Calculations on a neutral Y vacancy (VY) (14-fold site) in Y₃Cu₂Al (P4/mmm) (supercell of 24 atoms) with MN15-L yield a N(E) within ~0.4 eV of EF of 0.715 states/eV per atom.

Calculations on Sc₂ZrZn(110) surface (P4/mmm) (6.8-Å-thick slab) with DFT-HSE06 yield a N(E) within ~0.2 eV of EF of 1.154 states/eV per atom.

With DFT-r2SCAN, we obtain for a neutral interstitial H atom (Hᵢ) in Sr₂Au₆AgZn (C2/m) (30-atom host supercell, chemical potentials taken from the elemental phases) a formation energy E_f of 0.32 eV.

Calculations on Ni2PTe2 (P63/mmc) with r2SCAN+D3(BJ) yield a ΔEf of -0.27 eV/atom.